Computed values

Task: estimate the r2SCAN+rVV10 result for K3SbBr6 (space group P2_1/c, #14).
Answer: K 3p orbital occupancy per atom 6.0, potassium 3p band centre (filled states only, valence band top at zero) -12.47 eV, Sb 5s orbital occupancy per atom 2.0, antimony 5s band centre (filled states only, valence band top at zero) -7.31 eV, Sb 5p orbital occupancy per atom 2.1 and Br 4p orbital occupancy per atom 5.6

Task: estimate the r2SCAN meta-GGA result for La2RhIrSn4 (space group Amm2).
Answer: Ir 5d orbital occupancy per atom 8.2, Ir 5d-band center vs. EF (occupied states) -2.57 eV, Sn 5s orbital occupancy per atom 1.3, Sn 5s-band center vs. EF (occupied states) -7.82 eV, Sn 5p orbital occupancy per atom 2.7 and Sn 5p-band center vs. EF (occupied states) -2.93 eV

Q: What does r2SCAN+U give for Cs2Cu3HfF12 (space group R-3m)?
A: The F 2p orbital occupancy per atom is 5.7 and the fluorine 2p band centre (filled states only, valence band top at zero) is -2.80 eV.

Q: What does r2SCAN meta-GGA give for Sc2Ni9Cu (space group P4/mmm, #123)?
A: The Sc 3d orbital occupancy per atom is 2.1, the Sc 3d-band center vs. EF (occupied states) is -2.60 eV, the Ni 3d orbital occupancy per atom is 8.9, the Ni 3d-band center vs. EF (occupied states) is -1.92 eV, the Cu 3d orbital occupancy per atom is 9.7 and the Cu 3d-band center vs. EF (occupied states) is -2.90 eV.